- LiAg3 (I4/mmm), (100) surface, 6.0 Å film: WC (remark: doubtful: it includes the strain energy of another functional's geometry) surface energy per unit area 0.99 J m-2
- TiMo2 (Fmmm): PBE mean density of states in a window of roughly ±0.2 eV centred on EF 1.060 states/eV per atom, Fermi velocity averaged over the Fermi surface 4.495 10⁵ m/s
- (010) TaNb2C3 surface (No. 71), film thickness 6.7 Å: rev-vdW-DF2 (remark: doubtful: it includes the strain energy of another functional's geometry) surface energy per unit area 1.89 J m-2
- Al4PAs2Sb (R3m): PBE enthalpy of formation -0.40 eV per atom
- skutterudite IrSb3, neutral V_Ir center, 32-atom supercell: MS2 theoretical occupied-unoccupied gap 0.000 eV
- LiBeAs (P4/nmm), (100) surface, 11.3 Å film: HSE06@PBE theoretical smallest direct gap 2.309 eV
- InGaAlAs3 (Imm2), (010) surface, 8.2 Å film: PBEsol average nearest-neighbor distance 2.476 Å, extent of the slab's atomic coordinates along the surface normal 6.778 Å, closest atom–atom distance 2.427 Å
- LiAg (P4/mmm): PBEsol (remark: doubtful: the cell and its end members may not have kept one structure) enthalpy of mixing ΔH_mix with respect to pure Fm-3m lithium and Fm-3m silver -183.5 meV atom⁻¹
- KNaNb2O6 (R3): PBE ρ 4.364 g cm⁻³, average nearest-neighbor distance 2.046 Å, a-axis lattice constant 5.683 Å, c lattice constant 14.03 Å, mean Na–neighbor distance (6 nearest neighbors) 2.689 Å, mean K–neighbor distance (6 nearest neighbors) 2.787 Å [observed: Na0.5K0.5NbO3 (alloy, Amm2): density = 4.46 g/cm³ (ceramic, hot pressed, 98.9% dense)]
- ordered In0.5Ga0.5BN2 (No. 6): SevenNet-l3i5 (machine-learned potential) average volume per atom 9.4 Å³ per atom
- (11-20) ScAlO3 surface (No. 161), film thickness 7.6 Å: r²SCAN VBM depth below vacuum 6.84 eV
- wurtzite MgTe (P63mc), In substituting for Mg, 1 in 18: HSE06 (remark: doubtful) net spin magnetization integrated over the cell 1 μB
- ordered Sn0.5Si0.5O2 (No. 5): rigid-ion Morse (force field) B0 47 GPa
- ordered Ga0.75Al0.25P0.75Sb0.25 (No. 156): PBEsol a-axis lattice constant 3.957 Å, c lattice constant 13.10 Å
- AlB2-type MgB2 (No. 191), O_B center, site fraction 1/16: PBE+D3(BJ) (remark: doubtful: it includes the strain energy of another functional's geometry) energy of substitution -1.12 eV
- (001) RuTe2 surface (No. 205), film thickness 6.5 Å: PBE0@PBE EA 4.08 eV
- HfVN2 (No. 59): r²SCAN enthalpy of formation -1.47 eV per atom
- (10-11) BaCd2P2 surface (No. 164), film thickness 3.4 Å: r²SCAN average nearest-neighbor distance 2.699 Å, extent of the slab's atomic coordinates along the surface normal 1.311 Å, closest atom–atom distance 2.566 Å
- In2Ga4PAs5 (No. 25), neutral V_As center (site 1 of 3), 24-atom supercell: PBEsol (remark: doubtful) net spin magnetization integrated over the cell 0.420 μB, max. atomic spin moment ms 0.045 μB
- Mg3CuO4 (No. 221): r²SCAN mean density of states in a window of roughly ±0.4 eV centred on EF 0.166 states/eV per atom
- Ta2O5 (Cmmm), (010) surface, 13.0 Å film: PBE VBM depth below vacuum 5.57 eV
- ordered AlSb0.75As0.25 (No. 215): SevenNet-0 (machine-learned potential) G_VRH 19.95 GPa, polycrystalline Young's modulus (Hill) 53.13 GPa, maximum phonon frequency at Γ (simulation cell) 315.0 cm-1, energy of mixing ΔE_mix (reference states: AlAs and AlSb, both in space group F-43m) 13.26 meV atom⁻¹
- Au2WS4 (No. 111), atomically thin sheet, 1 ML: PBE+D3(BJ) energy of cleavage 0.36 J m-2
- Ge8CoSi23 (No. 121): PW91 (remark: doubtful) max. atomic spin moment ms 0.436 μB